HSE06 ΔSCF on r2SCAN+rVV10 geometries run on clean m-ZrO2(-111), surface Zr atom (bonded to 6 O, and to C of the adsorbate; 0.9 Å below the adsorbate-free surface's top heavy atom) beside intact adsorbed AlMe2Cl, surface coverage 0.75 nm⁻² (remark: its lab check passed, but had no case like this; its calibration, in a metal, may not carry over; less sure for a transition metal in a compound) finished: core-level Zr 3d5/2 binding energy (from the vacuum level of the adsorbate-free surface, calibrated to one measured line) = 186.95 eV
HSE06 ΔSCF on r2SCAN+rVV10 geometries run on Si0.5Ge0.5(100)-(2×1), with one H on each dimer atom, Zr atom (in C9H17N2Zr; bonded to 2 N and 5 C, and to Si of the surface) of the adsorbed product of the step Si-H* + ZrCp(NMe2)3 → Si-Zr(C5H5)(NMe2)2* + HNMe2, coverage 0.82 per nm² (remark: its lab check passed, but had no case like this; one random arrangement of the alloy; its calibration, in a metal, may not carry over; the product may have lower forms; less sure for a transition metal in a compound) finished: core-level Zr 3d5/2 binding energy (from the vacuum level of the adsorbate-free surface, calibrated to one measured line) = 185.04 eV
PBEsol ΔSCF on r2SCAN+rVV10 geometries run on Si(111) with OH chemisorbed on all top-layer Si atoms, one per atom, Zr atom (in Cl3Zr; bonded to 3 Cl, and to 3 O of the surface) of reacted ZrCl4 (split into Cl3Zr (on O) and Cl (with no bond to the surface)), surface coverage 0.87 nm⁻² (remark: its lab check passed, but had no case like this; an idealized termination; its calibration, in a metal, may not carry over; other products may be lower; less sure, as electrons probably drifted into a level that the hole pulls down; less sure for a transition metal in a compound) finished: core-level Zr 3d5/2 binding energy (from the vacuum level of the adsorbate-free surface, calibrated to one measured line) = 186.50 eV
r2SCAN ΔSCF on r2SCAN+rVV10 geometries run on (101) face of alpha-cristobalite SiO2 carrying 4.9 hydroxyls per square nanometre as single silanols, Zr atom (bonded to 4 O, and to O of the surface) of intact adsorbed Zr(OiPr)4, surface coverage 0.61 nm⁻² (remark: its lab check passed, but had no case like this; its calibration, in a metal, may not carry over; at best metastable, as a reacted form is lower; less sure for a transition metal in a compound) finished: core-level Zr 3d5/2 binding energy (from the vacuum level of the adsorbate-free surface, calibrated to one measured line) = 186.57 eV